PbBi2O4Cl in P4/mmm by HSE06+D3 → density 9.10 g/cm³, energy above competing phases 129 meV/atom
Nb₂Cd₃Cs₂S₉ in #1 by DFT (r2SCAN) → net moment 0.0 μB/atom
BaCe2EuO6 in R3 by DFT (r2SCAN) → volume 17 Å³/atom
MoCu₂Se₄ in #121 by DFT (PBE) → density 4.81 g/cm³, energy above competing phases 9 meV/atom, cohesive energy 3.77 eV/atom
Cu₄KCl₅ in #4, no spin by DFT (r2SCAN) → density 3.58 g/cm³, cohesive energy 3.17 eV/atom
CuBe2AlSe4 in I-42m by hybrid DFT (HSE06) → energy of formation -0.8 eV/atom
Zn₃Cs₂TeS₃ in #5 by r2SCAN+rVV10 → volume 28 Å³/atom
LaSbF6 in Cm by PBE0 → net moment 0.0 μB/atom
WSnCu₆S₈ in #115 by DFT (r2SCAN) → density 5.21 g/cm³, energy above competing phases 51 meV/atom, cohesive energy 4.08 eV/atom; vs lab value: WSnCu6S8 (kiddcreekite, F-43m): density = 4.88 g/cm³ (calculated from X-ray cell)
ScBS₃ in #4 by r2SCANh → theoretical band gap 2.7 eV
ordered MgSe₀.₅S₀.₅ in #166 by hybrid DFT (HSE06) → theoretical band gap 2.9 eV
Bi₂LuLiNa₂ in #115 by r2SCAN+rVV10 → density 5.84 g/cm³, energy above competing phases 54 meV/atom, cohesive energy 2.88 eV/atom
PaCsS₃ in #194 by r2SCAN+rVV10 → volume 32 Å³/atom
DyCo3B2 in P6/mmm by DFT (PBE) → shear modulus 125 GPa, Young's modulus 313 GPa
K4I3Br in Pm-3m by r2SCAN+rVV10 → net moment 0.0 μB/atom
ScNaS₂ in #166 by hybrid DFT (HSE06) → theoretical band gap 2.7 eV